HISS + one-dimensional multiphonon theory with HSE06 coupling gives As on Ga's site next to a vacancy of Ga in zinc-blende GaAs [F-43m] (net spin 1 μB at charge 0 and 0 μB at charge -1) (remark: the carrier changes its orbital on the way; from an extrapolated curve; other routes probably dominate; such values missed their lab check badly, and real capture can be far faster) an electron capture cross section by direct multiphonon emission at 300 K for the defect in charge state 0 of 1.1e-23 cm².
optB88-vdW on rev-vdW-DF2 geometries predicts that an ordered monolayer of the carboxylic acid C12H24O2 (R-COOH → RCOO* + ½ H2, R = undecyl) on clean Rh(111) (2-molecule cell, 4.6 molecules/nm²) (remark: not checked against measurements; noisy by about 0.05 eV) has a bare-substrate work function of 5.47 eV.
HSE06 on r²SCAN+rVV10 geometries gives zb-GaN:Be,Ge with Be on 4.17% and Ge on 4.17% of cation sites (fully relaxed, single Ga₄₄Be₂Ge₂N₄₈ SQS) (remark: this method missed its lab check) a theoretical energy band gap (counting any defect levels) of 3.00 eV.
r²SCAN+rVV10 gives NO on unpassivated hexagonal La₂O₃(0001) (molecular adsorption, coverage 0.83 nm⁻²) a shortest N-La bond length between adsorbate and surface of 2.77 angstrom and a maximum change in N–O bond length upon adsorption of 0.012 angstrom.
PBEsol predicts that B4 Al₀.₆₇Sc₀.₃₃N with 8.33% As occupancy of the anion site (σ = 0, monodomain, single SQS configuration, Al₃₂Sc₁₆N₄₄As₄) (remark: not checked against measurements) has a second-order elastic constant C11 of 268 GPa, a second-order elastic constant C12 of 137 GPa, a second-order elastic constant C13 of 109 GPa, a second-order elastic constant C33 of 229 GPa and a second-order elastic constant C44 of 79 GPa.
HSE06 predicts that F on O's site in θ-Al2O3 [C2/m] (on the O site with 3 Al neighbours at a mean 1.79 Å, net spin 1 μB at charge 0 and 0 μB at charge -1, in a metastable form at charge -1) (remark: one charge is never the lowest (negative U)) has an acceptor level (0/−) above Ev of 5.85 eV and an acceptor level (0/−) below Ec of 0.73 eV.
optB86b-vdW on r²SCAN geometries predicts that Be on Si's site in TiSi [Pnma] (remark: not checked against measurements) has a dissolution energy of Be with elemental bulk Be and Si as reference states of 0.79 eV.
PBEsol at r²SCAN's lattice gives a substitutional N impurity at the O site paired with a substitutional Mg impurity at the Hf site in HfO₂ [Pca2₁] (charge +3, at a 3-fold site of O, C1 symmetry, local vibrational mode: the highest of 3) (remark: its lab check passed, but had no case like this) a harmonic wavenumber of 1264 1/cm.
TASK predicts that interstitial H near the interface of HfO2 on GaAs(110) (0.2 Å into the GaAs from interface 2, the lower (110) face of GaAs against HfO2, bonded to 1 O at charge +1, bonded to 2 Hf at charge -1) (remark: one site in one model; its depth differs with its charge; the same calculation in HSE06 missed its lab check) has a +1/-1 trap level above the GaAs valence band edge of 0.49 eV.
r2SCAN gives an O vacancy near the interface of SiO2 on Si0.5Ge0.5(001) strained to Si (1.8 Å into the amorphous SiO2 from interface 1, at a site bonded to 2 Si, Fermi level at the VBM of Si0.5Ge0.5, against O2 molecules) (remark: one site in one model; not checked against measurements) a defect formation energy in charge state 0 of 5.28 eV.
r2SCAN predicts that Nb on Zr's site next to Si on Zr's site in monoclinic ZrO2 [P21/c] (in its lowest form at each charge) (remark: the supercell may bias an open shell's anisotropy; not checked against measurements) has a ∂E^f/∂ε_biax, (001) plane, tensile ε > 0, q = -1, EF = VBM of 73 meV/% and a linear coefficient of E_f(ε) for uniaxial stress in the [100] direction, ε > 0 in tension, charge state -1, εF at the VBM of -84 meV/%.
r²SCAN ΔSCF gives a Ga atom (with a share of the trapped electrons; neighbours O at 1.89, 1.91 and 1.94 Å; nearest metal Ga at 2.72 Å; 1.71 Å from the defect) at an O vacancy (charge 0; the missing O was bonded to 2 Ga and 1 Zn; nearest metals Ga at 1.5 Å, Ga at 1.7 Å, Zn at 2.6 Å, Zn at 3.2 Å and Ga at 3.6 Å) in a-Ga-Zn-O (cation ratio Ga:Zn = 2:1) (remark: not checked against measurements; a learned potential made the glass) a Ga 2p core-level binding energy shift relative to the Ga average in the defect-free film of -0.04 eV.
PBEsol ΔSCF on r²SCAN+rVV10 geometries predicts that a Zr atom (in Cl3Zr; bonded to 3 Cl, and to 2 O of the surface) of reacted ZrCl4 (split into Cl3HOZr (with OH from the slab, on O) and Cl (on Ge)) on OH/H-terminated Ge(100)-(2×1) (one of each per dimer, all OH on the same side of the dimer row) (at a coverage of 0.78/nm²) (remark: not checked against measurements; other products may be lower; less sure, as electrons probably drifted into a level that the hole pulls down; less sure for a transition metal in a compound) has a Zr 3d5/2 chemical shift referenced to the zirconium atom bonded to 4 Cl in the free ZrCl₄ molecule of -2.53 eV.
LAK on r²SCAN geometries gives an In atom (bonded to 6 O; 3.51 Å from the defect) at interstitial H (charge -1; as a hydroxyl; nearest metals In at 2.4 Å, In at 2.5 Å, In at 2.5 Å, In at 2.9 Å and Ga at 3.2 Å) in amorphous In-Ga oxide (In:Ga = 2:1) (remark: such values missed their lab check, which had only other elements; a learned potential made the glass; it may ionize in a larger cell; metals trap two of the electrons, and in HSE06 such forms are almost never as stable as charge +1; includes a lasting rearrangement of the glass) an indium-115 quadrupolar coupling C_Q of 234 MHz.
r²SCAN with HSE06 band edges predicts that Gd on Al's site in InAl3P4 [P-43m] (an ordered alloy, in the growth that favours it most, with chemical potentials relative to the elements of -2.93 eV for Gd and -0.74 eV for Al) (remark: not converged with the cell's size; the guest's 4f shell is frozen; not checked against measurements) has a formation energy in the 0 charge state with the Fermi level at the valence band maximum of 2.03 eV and a ΔHf (EF = E_VBM + Eg/2) of 2.03 eV.
HSE06 ΔSCF predicts that an added S atom (bonded to 1 H at 1.34 Å and 1 Si at 2.15 Å with an angle of 92°; 0.5 Å into the amorphous SiO2 from the interface) at a Si dangling bond (backed by three Si, a centre of the Pb family) with added SH (charge 0; 0.3 Å into the amorphous SiO2 from the interface) in a stack of Si(001)–SiO₂ interface model 3 (remark: atoms' shifts narrowly missed their lab check; one small model of the interface) has a S 2p3/2 BE (vs. Si VBM, calibrated to one measured peak) of 161.87 eV.